Computed values

We ran r²SCAN on Y3Au7Si4 (space group C2/m, #12) and found that its magnetization M is 0.00 μB/atom. When a neutral O vacancy in LiLa2RuO6 (space group P21/c) is calculated with r²SCAN, the net moment change per monovacancy (ΔM_vac) is 1.54 Bohr magnetons. We ran r²SCAN on hexagonal tantalum disilicide and found that its elongation of the equilibrium crystal habit is 1.08, its flatness of the Wulff construction is 1, its average surface energy of the equilibrium crystal shape is 2.06 J/m², its energy of formation for a particle 5 nanometres in size is -0.227 eV/atom and its sphericity Ψ of the equilibrium particle shape is 0.95. When CdZn11W12O48 (space group C2, #5) is calculated with r2SCANh, the calculated band gap Eg is 4.20 eV.